Te₂As₂Se (space group R3̄m); MACE-MPA-0+D3(BJ) (machine-learned potential); bulk modulus: 30 GPa
Na2MgZrSe4 (space group P2/m); PBEsol; bulk modulus: 44 GPa
SrSnSSe (space group Pmm2); PET-OMAD-S (machine-learned potential); bulk modulus: 45 GPa
CoAg₂SnSe₄ (space group I4̄); PET-OMat-S (machine-learned potential) (remark: not the ground state); bulk modulus: 54 GPa
RbB₂NbO₆ (space group R3̄); PBEsol; bulk modulus: 50 GPa
W2RuAl3 (space group P63/mmc); PBEsol; bulk modulus: 213 GPa
SnAu2Sb (space group Pm); PBEsol; bulk modulus: 97 GPa
TaPt₆Al (space group P4/mmm); EAM (force field); bulk modulus: 221 GPa
BSbO₄ (space group F4̄3m); PBEsol; bulk modulus: 126 GPa
LiIrAs₂O₆ (space group R3); HSE06 (remark: doubtful: it relaxed to a cell whose proportions differ from the given one's by over 8%); bulk modulus: 35 GPa
HfPt₂S₂Se₄ (space group P3m1); rVV10; bulk modulus: 44 GPa
MgCd3Zn3Se7 (space group R3m); PBEsol; bulk modulus: 55 GPa